* the aqueous cleavage of the Si-N bond of Si(NH2)2(OH)-NH2 (a cluster model of silicon nitride) by water (helped by H3PO4), 3 further explicit waters, etchant at 1 mol/L, associative path: r2SCAN-D4/SMD//B3LYP-D4 (remark: this method missed its lab check; ωB97M-V's Si-N barriers are far below those from measured etch rates) largest free energy barrier at 25 °C measured from the reactants or any preceding minimum 35.0 kJ mol⁻¹, log10 of the per-bond transition state theory rate in s⁻¹ at 25 °C in 1 M etchant 6.7
* aqueous oxidation of the Si-Si bond of SiH(OH)-SiH2 in the ring SiH(OH)(SiH2)3 (a cluster model of amorphous silicon) by HO2⁻, stepwise oxidation mechanism, 3 additional explicit waters, etchant concentration 1 mol/L: DLPNO-CCSD(T)/CBS//B3LYP-D4 plus ωB97M-V/SMD solvation (remark: this method missed its lab check) largest free energy barrier at 25 °C measured from the reactants or any preceding minimum 27.2 kJ mol⁻¹, log10 of the per-bond transition state theory rate in s⁻¹ at 25 °C in 1 M etchant 8.0
* aqueous cleavage of the Si-Si bond of Si(OSiH3)(SiH3)(OH)-SiH3 (a cluster model of silicon with oxygen) by OH⁻, explicit solvation by 3 further H2O, 1 mol dm⁻³ etchant, by an associative mechanism: LC-ωPBE-D3(BJ)/SMD//B3LYP-D4 (remark: this method missed its lab check) largest free energy barrier at 25 °C measured from the reactants or any preceding minimum 53.9 kJ mol⁻¹, log10 of the per-bond transition state theory rate in s⁻¹ at 25 °C in 1 M etchant 3.4
* Si-O cleavage in Si(OH)3-OPO(OH)2 (cluster model of PSG, water as reactant and solvent), associative mechanism, in pure water, 3 extra water molecules treated explicitly: ωB97M-V/SMD//B3LYP-D4 (remark: this method missed its lab check) largest free energy barrier at 25 °C measured from the reactants or any preceding minimum 46.7 kJ mol⁻¹, log10(k_Eyring/s⁻¹) per bond at 25 °C in pure water 4.6
* silicon–oxygen bond rupture in a cluster model of P2O5–SiO2 glass, SiF3-OPO(OH)2, on reaction with HF in aqueous media, explicit solvation by 3 further H2O, 1 mol dm⁻³ etchant, by an associative mechanism: ωB97M-V/C-PCM//B3LYP-D4 (remark: this method missed its lab check) largest free energy barrier at 25 °C measured from the reactants or any preceding minimum 48.8 kJ mol⁻¹, log10 of the per-bond transition state theory rate in s⁻¹ at 25 °C in 1 M etchant 4.2
* aqueous Si(OSiH3)2(OH)-NHSiH3 + HF reaction (Si–N cleavage, silicon oxynitride cluster model), with 3 extra explicit water molecules and 1 M etchant, via an associative route other than the lowest route identified: PBE0-D3(BJ)/SMD//B3LYP-D4 (remark: this method missed its lab check; ωB97M-V's Si-N barriers are far below those from measured etch rates) largest free energy barrier at 25 °C measured from the reactants or any preceding minimum 61.2 kJ mol⁻¹
* aqueous-phase Si–N bond scission by F⁻/NH4⁺ in the SiN_x model cluster Si(NH2)3-N(SiH3)2, 1 M pre-complexed etchant, +3 explicit H2O, associative route, alternative to the lowest route found: LC-ωPBE-D3(BJ)/SMD//B3LYP-D4 (remark: this method missed its lab check; ωB97M-V's Si-N barriers are far below those from measured etch rates) largest free energy barrier at 25 °C measured from the reactants or any preceding minimum 87.9 kJ mol⁻¹
* Si–N scission of a water-solvated silicon nitride cluster (Si(OH)2F-NHSiH3) by HF in combination with the H3O⁺ cation, 3 additional explicit water molecules, 1 M preassociated etchant, associative pathway: r2SCAN-D4/SMD//B3LYP-D4 (remark: this method missed its lab check; ωB97M-V's Si-N barriers are far below those from measured etch rates) largest free energy barrier at 25 °C measured from the reactants or any preceding minimum 36.9 kJ mol⁻¹, log10 of the per-bond transition state theory rate in s⁻¹ at 25 °C with 1 M preformed etchant complex 6.3